PBE run on LiIO3 (P63), neutral F interstitial, 30-atom cell, from the pure elements finished: formation energy E_f = 0.3 eV
r²SCAN run on zinc-blende aluminum nitride, neutral interstitial hydrogen atom, 54-atom cell, Al-rich (remark: doubtful: it includes the strain energy of another functional's geometry) finished: formation energy E_f = 3.5 eV
SevenNet-l3i5 (machine-learned potential) run on HfZr2TiO8 (I-4), neutral oxygen vacancy (3-fold site), 24-atom cell, from the pure elements finished: formation energy E_f = 5.9 eV
rSCAN run on Hf3ZrO8 (Pmm2), neutral Hf vacancy (site 1 of 2), 24-atom cell, from the pure elements (remark: doubtful: it includes the strain energy of another functional's geometry) finished: formation energy E_f = 17.0 eV
MACE-MPA-0 (machine-learned potential) run on IrRhPt6 (P-6m2), neutral interstitial oxygen atom, 24-atom cell, from the pure elements finished: formation energy E_f = 1.1 eV
PET-OMAD-S (machine-learned potential) run on Mg6S5Se (P3m1), neutral native sulfur interstitial, 36-atom cell, from the pure elements finished: formation energy E_f = 1.1 eV
PBE run on defect chalcopyrite zinc gallium telluride, neutral gallium-on-zinc antisite defect, 35-atom cell, from the pure elements finished: formation energy E_f = 0.7 eV
PET-MAD-S 1.6 (machine-learned potential) run on Pt2AgZn (Pmmm), neutral zinc vacancy, under +1% of biaxial strain in the (100) plane ({100} on the underlying tetragonal axes), 32-atom cell, from the pure elements finished: formation energy E_f = 2.6 eV